{"compound": "hexagonal gallium(III) nitride", "system": "complex formed by the N vacancy and a substitutional Fe impurity at the Ga site (V_N–Fe_Ga), charge +3, spin 5/2, about C3v symmetry", "method": "DD-PBE0 on HSE06 geometries", "sum of Fe atomic spin populations [electrons]": 4.00, "sum of Ga atomic spin populations [electrons]": 0.12, "sum of N atomic spin populations [electrons]": 0.88}
{"compound": "(01-12)-oriented InF3 surface", "system": "reaction InI* + F* + HI(g) → InI2* + HF(g) at a top In atom (originally bonded to 6 F), 1.17 nm² cell", "method": "HSE06-D3(BJ)//r2SCAN+rVV10", "remark": "not checked against measurements; a state may be metastable", "reaction energy of ligand uptake [eV]": -0.21}